| Compound | Space group | System | Functional | Result |
|---|---|---|---|---|
| TiTa2Nb5C4 | P3m1 | point defect W_Ti, on 1 of 4 sublattice sites | DFT-r2SCAN | length of lattice vector a 3.114 Å; unit cell dimension c 19.82 Å; ⟨dNN⟩ (dopant site, 3-fold coordination) 2.121 Å; per-atom volume change ΔV/V0 -0.222 % |
| CsK2InCl6 | R3 | point defect Na_K (site 2 of 2), on 1 of 6 sublattice sites | DFT-HSE06 | length of lattice vector a 7.719 Å; unit cell dimension c 20.04 Å; ⟨dNN⟩ (dopant site, 6-fold coordination) 2.976 Å; per-atom volume change ΔV/V0 -2.269 % |